Calculated properties

At the DFT-r2SCAN level, an O atom (neighbours Zn at 1.95 Å (which has 5 O), Zn at 2.00 Å (4 O), In at 2.05 Å (6 O); 3.69 Å from the defect) at an O vacancy holding one H (charge -1; as H on metal; the missing O was bonded to 1 In and 2 Zn; nearest metals Zn at 1.9 Å, In at 2.2 Å, Zn at 2.4 Å, Ga at 3.0 Å and Zn at 3.5 Å) in a-InGaZnO4 (remark: not checked against measurements; a learned potential made the glass; metals trap two of the electrons, and in HSE06 such forms are almost never as stable as charge +1; without the cell's charged background, about 0.2 eV higher per unit of positive charge; with the core hole its sign may differ) shows an O 1s BE shift (initial state only) vs. mean O BE of the defect-free film of -0.90 eV and a change in the atom's initial-state O 1s binding energy on introducing the defect of -0.93 eV.